Mn4N (space group Pm-3m) / DFT-PBEsol (remark: doubtful) / theoretical density: 7.731 g/cm³ / nearest-neighbor distance averaged over all atoms: 1.997 Å / lattice parameter a: 3.689 Å / mean first-shell distance at the Mn site: 2.354 Å [lab value: density 6.76 g/cm³ (X-ray), a = 3.86 Å (ε, face-centered cubic)]
RhCo (space group R-3m) / DFT-PBE / theoretical density: 10.54 g/cm³ / nearest-neighbor distance averaged over all atoms: 2.601 Å / lattice parameter a: 2.643 Å / unit-cell parameter c: 12.63 Å / mean distance d_avg of the 12 nearest atoms from the Rh site: 2.622 Å